Computed values

| compound | case | method | remark | ¹⁷O quadrupole coupling C_Q (eQV_zz/h) [MHz] |
|---|---|---|---|---|
| amorphous InGaZnO4 generated with a cooling rate of 3 K/ps | O atom (bonded to 4 In at 2.14 to 2.27 Å), non-defective cell, melt-quench realization 1 | LAK on r2SCAN geometries | such values missed their lab check; a learned potential made the glass; the sign means little, as η is near 1 | 2.41 |